Simulation summary

We ran optB88-vdW on rev-vdW-DF2 geometries on an ordered monolayer of the phosphonic acid C8H19O3P (R-PO(OH)2 → RPO3H* + H*, R = octyl, H* on a surface anion) on bare tetragonal SrTiO3(001), SrO-ended (remark: not checked against measurements; a small difference, which magnifies errors; at one density or more, protons moved, so the layer isn't quite the equation's product; at one density or more, includes a rearrangement of the surface) and found that its differential reaction energy per molecule from 2.20 to 3.30 molecules/nm² (negative = favorable) is -3.0 eV.

We ran optB88-vdW on rev-vdW-DF2 geometries on an ordered monolayer of the thiol C10H5F17S (R-SH → RS* + H*, R = 1H,1H,2H,2H-perfluorodecyl, H* on a surface anion) on clean rutile GeO2 (110) surface (remark: not checked against measurements; sensitive to the slab's thickness; a small difference, which magnifies errors) and found that its differential reaction energy per molecule from 2.24 to 2.80 molecules/nm² (negative = favorable) is -2.9 eV and its differential reaction energy per molecule from 2.80 to 3.74 molecules/nm² (negative = favorable) is -1.5 eV.

When an ordered monolayer of the phosphonic acid C6H7O3P (R-PO(OH)2 → RPO3H* + ½ H2, R = phenyl) on bare (111)-oriented palladium surface is calculated with rev-vdW-DF2 (remark: not checked against measurements; r2SCAN+rVV10's magnetism here may be an artefact; a small difference, which magnifies errors; at one density or more, without spin, though the layer may be magnetic), the differential reaction energy per molecule from 3.81 to 4.36 molecules/nm² (negative = favorable) is -0.5 eV and the differential reaction energy per molecule from 4.36 to 5.09 molecules/nm² (negative = favorable) is -1.0 eV.

When an ordered monolayer of the phosphonic acid C11H25O4P (R-PO(OH)2 → RPO3H* + H*, R = 11-hydroxyundecyl, H* on a surface anion) on bare AlN(10-10) is calculated with BEEF-vdW on rev-vdW-DF2 geometries (remark: not checked against measurements; a small difference, which magnifies errors; at one density or more, protons moved, so the layer isn't quite the equation's product), the differential reaction energy per molecule from 2.59 to 3.24 molecules/nm² (negative = favorable) is -8.3 eV.

We ran r2SCAN+rVV10 on rev-vdW-DF2 geometries on an ordered monolayer of the carboxylic acid C13H10O2 (R-COOH → RCOO* + ½ H2, R = biphenyl-4-yl) on bare Pt(111) (remark: not checked against measurements; a small difference, which magnifies errors) and found that its differential reaction energy per molecule from 3.75 to 4.28 molecules/nm² (negative = favorable) is -1.8 eV and its differential reaction energy per molecule from 4.28 to 5.00 molecules/nm² (negative = favorable) is -1.4 eV.

When an ordered monolayer of the carboxylic acid C12H25NO2 (R-COOH → RCOO* + H*, R = 11-aminoundecyl, H* on a surface anion) on adsorbate-free anatase TiO2(101) is calculated with BEEF-vdW on rev-vdW-DF2 geometries (remark: not checked against measurements; a small difference, which magnifies errors), the differential reaction energy per molecule from 2.58 to 3.45 molecules/nm² (negative = favorable) is -2.2 eV and the differential reaction energy per molecule from 3.45 to 5.17 molecules/nm² (negative = favorable) is -0.9 eV.

When an ordered monolayer of the carboxylic acid C19H38O2 (R-COOH → RCOO* + ½ H2, R = octadecyl) on unfunctionalized NiAl(110) is calculated with BEEF-vdW on rev-vdW-DF2 geometries (remark: not checked against measurements; a small difference, which magnifies errors), the differential reaction energy per molecule from 3.46 to 4.33 molecules/nm² (negative = favorable) is -2.4 eV.

We ran r2SCAN+rVV10 on rev-vdW-DF2 geometries on an ordered monolayer of the amine C12H27N (R-NH2 → RNH2*, R = dodecyl) on bare (111)-oriented aluminum surface (remark: not checked against measurements; a thicker slab binds a little more weakly; a small difference, which magnifies errors) and found that its differential reaction energy per molecule from 3.63 to 4.15 molecules/nm² (negative = favorable) is -1.1 eV and its differential reaction energy per molecule from 4.15 to 4.84 molecules/nm² (negative = favorable) is -1.1 eV.